Calculated properties

rev-vdW-DF2 predicts that the reaction RuO(dmpd)* → Ru(dmpd)* + O* on Ru(10-11) (dmpd: 2,4-dimethylpentadienyl) has a Ru-O distance in the transition state (breaking bond) of 2.38 Å, a magnitude of the transition state's imaginary frequency (rigid slab) of 141 cm-1, a net Bader charge on the adsorbate in the transition state of -1.00 e and a zero-point correction to the forward barrier of 0.00 eV.